First-principles data

(001)-oriented polar orthorhombic Hf0.5Zr0.5O2 (space group Pca2_1) between short-circuited titanium-terminated TiN(111) electrodes, 8 cation planes thick, ordered alloy, rock-salt TiN strained to fit the film, abrupt single-domain model, polarization counted from cubic fluorite, with V in place of all the outermost cations and 1/2 O added for each outermost cation at its top interface, polarized away from the top interface
functional: r²SCAN+rVV10
remark: not checked against measurements; some inner layers became distorted; sensitive to spin; the reference film became distorted at an interface
change in conduction band offset at the top electrode relative to the stoichiometric interface: 1.27 eV